Simulation summary

Q: What does r2SCAN+rVV10 give for WMoO6 (space group Pmc21)?
A: The theoretical density is 6.35 g/cm3, the energy relative to competing phases is 48 meV per atom and the cohesive energy is 6.10 eV per atom.

Task: estimate the r2SCAN result for TiSeBr (space group Pm).
Answer: theoretical density 4.54 g/cm3, energy relative to competing phases 65 meV per atom, cohesive energy 4.19 eV per atom and N(E_F) 0.31 per eV per atom

Task: estimate the r2SCAN+D3 result for CaF2·6H2O (space group P321).
Answer: theoretical density 1.96 g/cm3 and energy relative to competing phases 25 meV per atom

Task: estimate the r2SCAN result for W3MoB4 (space group Amm2).
Answer: theoretical density 13.87 g/cm3, energy relative to competing phases 9 meV per atom, cohesive energy 7.19 eV per atom and N(E_F) 0.40 per eV per atom

Task: estimate the r2SCAN result for tantalum dioxyfluoride (TaO2F) (space group P3_121).
Answer: theoretical density 6.44 g/cm3, energy relative to competing phases -41 meV per atom and cohesive energy 6.91 eV per atom

Q: What does r2SCAN give for HoAgSe2 (space group R3m)?
A: The theoretical density is 6.79 g/cm3 and the energy relative to competing phases is 28 meV per atom.
Measurements on HoAgSe2 (tetragonal, AgYbS2 type, I41md) find a density of 7.42 g/cm³ (X-ray).

Task: estimate the PBE result for EuSc2Ge2 (space group I4/mmm).
Answer: theoretical density 5.41 g/cm3, energy relative to competing phases 129 meV per atom, cohesive energy 4.19 eV per atom and N(E_F) 0.95 per eV per atom

Q: What does r2SCAN give for LaWMo3N5 (space group P4mm)?
A: The theoretical density is 9.10 g/cm3, the cohesive energy is 6.09 eV per atom and the N(E_F) is 0.27 per eV per atom.

Q: What does r2SCAN give for CsAuSc2S4 (space group P-3m1)?
A: The theoretical density is 4.66 g/cm3, the energy relative to competing phases is 80 meV per atom and the cohesive energy is 4.67 eV per atom.

Q: What does r2SCAN give for KMn3O6 (space group P2/m)?
A: The theoretical density is 3.85 g/cm3, the energy relative to competing phases is 56 meV per atom and the cohesive energy is 4.79 eV per atom.

Task: estimate the r2SCAN result for HfZrIr (space group I4mm).
Answer: theoretical density 13.48 g/cm3, energy relative to competing phases 126 meV per atom, cohesive energy 7.08 eV per atom and N(E_F) 0.63 per eV per atom

Q: What does r2SCAN give for Na5BiO4 (space group P-1)?
A: The theoretical density is 4.18 g/cm3, the energy relative to competing phases is 106 meV per atom and the cohesive energy is 3.30 eV per atom.

Task: estimate the r2SCAN result for PdGa2 (space group Fm-3m).
Answer: theoretical density 7.87 g/cm3, energy relative to competing phases 20 meV per atom, cohesive energy 3.70 eV per atom and N(E_F) 0.35 per eV per atom

Q: What does r2SCAN+rVV10 give for Cs2ThSe3 (space group C2/m)?
A: The theoretical density is 5.43 g/cm3, the energy relative to competing phases is -53 meV per atom and the cohesive energy is 4.49 eV per atom.

Task: estimate the r2SCAN+rVV10 result for gallium germanium telluride (GaGeTe) (space group R-3m).
Answer: theoretical density 5.39 g/cm3, energy relative to competing phases -1 meV per atom and cohesive energy 3.48 eV per atom
Measurements on GaGeTe (R-3m) find a density of 5.46 g/cm³ (rhombohedral, calculated from lattice parameters, X-ray).

Task: estimate the r2SCAN result for Cu2ZnTcO6 (space group P-1).
Answer: theoretical density 5.62 g/cm3, energy relative to competing phases 76 meV per atom, cohesive energy 4.43 eV per atom and N(E_F) 0.16 per eV per atom

Task: estimate the PBE result for ErSF (space group P6_3mc).
Answer: theoretical density 6.30 g/cm3 and energy relative to competing phases 18 meV per atom
As measured, ErSF (tetragonal PbFCl type, P4/nmm) has a density of 7.63 g/cm³ (X-ray density).

Task: estimate the r2SCAN result for BaThF6 (space group P-6m2).
Answer: theoretical density 6.67 g/cm3, energy relative to competing phases 88 meV per atom and cohesive energy 5.95 eV per atom
When BaThF6 (phase not stated) is measured, the density is 6.7 g/cm³.

Task: estimate the r2SCAN result for KBe2PS (space group I4mm).
Answer: theoretical density 2.25 g/cm3

Q: What does r2SCAN+U give for Na3Co2O5 (space group P2_1/m)?
A: The theoretical density is 4.53 g/cm3.

Task: estimate the PBE result for Se (space group I41/acd).
Answer: theoretical density 2.58 g/cm3, energy relative to competing phases 47 meV per atom and cohesive energy 2.58 eV per atom
In experiments on Se (P3121), the cohesive energy is 54.3 kcal/mol, or 2.35 eV per atom. In experiments on Se (hexagonal, P3121), the density is 4.808 g/cm³ (299 K).

Task: estimate the r2SCAN+rVV10 result for CaLaAs (space group P4/nmm).
Answer: theoretical density 5.11 g/cm3, energy relative to competing phases 117 meV per atom, cohesive energy 4.27 eV per atom and N(E_F) 0.34 per eV per atom

Task: estimate the r2SCAN+U result for KFe5O6 (space group P1).
Answer: theoretical density 5.21 g/cm3, energy relative to competing phases 72 meV per atom and N(E_F) 0.21 per eV per atom

Task: estimate the r2SCAN+rVV10 result for HfAuAl (space group F-43m).
Answer: theoretical density 11.04 g/cm3, energy relative to competing phases 37 meV per atom and cohesive energy 5.32 eV per atom